Computed values

Formula	Symmetry	System	Theory	Vacuum work function [eV]
NiPtCoFe	R3m, #160	(112̄0) facet, 3.9-Å-thick slab	DFT (PBEsol)	4.83
InAgKCl₆	C2, #5	(100) facet, 13.8-Å-thick slab	DFT (PBEsol)	6.40
SnVTi₂	P4/mmm, #123	(110) facet, 9.3-Å-thick slab	HSE03	4.57
Sn₂CuLi₂	-	slab model of the (001) surface, ≈10 Å thick, Li → Zn substitution at the outermost Li sites	HISS	4.48